crystal  space group  case  theory  remark  result
monoclinic Ga2O3  -  pair made of an O-site vacancy and O-site C, first O site 4-coordinate by Ga, mean 2.01 Å, second O site 3-coordinate by Ga, mean 1.87 Å, spin-only moments 1 μB (charge -1) and 0 μB (charge -2), charge -1 in a higher-lying local minimum  HSE06  one charge is never the lowest (negative U); the carrier changes its orbital on the way; the host also self-traps holes; from an extrapolated curve; such barriers missed their lab check, and real ones can be far lower  classical capture barrier from the configuration-coordinate curves (hole capture at charge -2) 1.15 eV
alpha-Al2O3  -  pair made of an O-site vacancy and O-site F, spin-polarized, total moment 0 μB at charge state +3 and 1 μB at charge state +2, not the lowest-energy structure but a metastable one at charge state +3  r2SCAN  the pair isn't bound at some charges; such barriers missed their lab check, and real ones can be far lower  classical capture barrier from the configuration-coordinate curves (electron capture at charge +3) 2.20 eV; Marcus capture barrier (electron capture at charge +3) 1.90 eV; classical capture barrier from the configuration-coordinate curves (hole capture at charge +2) 0.08 eV; Marcus capture barrier (hole capture at charge +2) 0.07 eV
wurtzite GaN  P63mc  vacancy of Ga next to a vacancy of N, net spin 2 μB at charge +2 and 1 μB at charge +1  HSE06  the carrier moves to other atoms on the way, and a lower barrier may exist; the carrier changes its orbital on the way; such barriers missed their lab check, and real ones can be far lower  classical capture barrier from the configuration-coordinate curves (hole capture at charge +1) 0.08 eV; Marcus capture barrier (hole capture at charge +1) 0.03 eV
monoclinic ZrO2  -  Zr-site Ag, overall spin moment 0 μB when the defect charge is +1, 1 μB when it is 0  HISS  the same atoms are lower as another defect; the spin is unsure; one charge is never the lowest (negative U); the carrier changes its orbital on the way; one vibration describes it poorly; the host also self-traps holes; such barriers missed their lab check, and real ones can be far lower  classical capture barrier from the configuration-coordinate curves (hole capture at charge 0) 0.35 eV
α-quartz SiO2  -  pair made of F at an interstitial site and Si-site Hf, spin-polarized, total moment 1 μB at charge state 0 and 0 μB at charge state -1, not the lowest-energy structure but a metastable one at charge state 0  HSE06  the carrier changes its orbital on the way; such barriers missed their lab check, and real ones can be far lower  classical capture barrier from the configuration-coordinate curves (electron capture at charge 0) 1.35 eV; Marcus capture barrier (electron capture at charge 0) 2.49 eV; Marcus capture barrier (hole capture at charge -1) 0.00 eV
m-HfO2  -  pair made of H at an interstitial site and Hf-site W, spin-polarized, total moment 2 μB at charge state -1 and 1 μB at charge state -2, not the lowest-energy structure but a metastable one at charge state -2  r2SCAN  one charge would lose its carrier to a band; from an extrapolated curve; such barriers missed their lab check, and real ones can be far lower  classical capture barrier from the configuration-coordinate curves (electron capture at charge -1) 0.31 eV; Marcus capture barrier (electron capture at charge -1) 0.31 eV
AlN  -  pair made of a N-site vacancy and Al-site Ge, overall spin moment 1 μB when the defect charge is +1, 0 μB when it is 0  HSE06  such barriers missed their lab check, and real ones can be far lower  classical capture barrier from the configuration-coordinate curves (electron capture at charge +1) 0.64 eV; Marcus capture barrier (electron capture at charge +1) 0.61 eV; Marcus capture barrier (hole capture at charge 0) 2.07 eV
Si  -  pair made of a substitutional C dopant and a substitutional C dopant, overall spin moment 0 μB when the defect charge is 0, 1 μB when it is -1  DD-r2SCAN  the spin is unsure; may be a broken-symmetry spin state; the pair isn't bound at some charges; from an extrapolated curve; such barriers missed their lab check, and real ones can be far lower  classical capture barrier from the configuration-coordinate curves (hole capture at charge -1) 0.62 eV